First-principles data

monoclinic Sc₄BBrCl₄(010) slab (C2/m, #12), 7.1 Å thick film by DFT-r2SCAN => specific surface energy 0.99 J/m²
orthorhombic SrAg₄Ge₂(100) slab (Cmmm, #65), 6.6 Å thick film by PET-OMat-S (machine-learned potential) => specific surface energy 0.80 J/m²
BaPd2Au (R-3m), (11-20) surface, 9.2 Å film by SCAN+rVV10 (remark: doubtful: it includes the strain energy of another functional's geometry) => specific surface energy 1.11 J/m²
rhombohedral PtNi₃(101̄0) slab (R3̄m, #166), 4.5 Å thick film by DFT-r2SCAN => specific surface energy 2.11 J/m²
tetragonal La₂Sc₂Ge₂N(100) slab (I4/mmm, #139), 4.4 Å thick film by DFT-r2SCAN => specific surface energy 1.27 J/m²
orthorhombic Ru₃Rh(100) slab (Imm2, #44), 4.0 Å thick film by HSEsol (remark: doubtful: it includes the strain energy of another functional's geometry) => specific surface energy 3.49 J/m²
orthorhombic AgInTiS₃(010) slab (Cmcm, #63), 15.1 Å thick film by DFT (LDA) (remark: doubtful: it includes the strain energy of another functional's geometry) => specific surface energy 0.52 J/m²
EuCrO4 (I41/amd), (100) surface, 7.3 Å film by SevenNet-0 (machine-learned potential) => specific surface energy 0.29 J/m²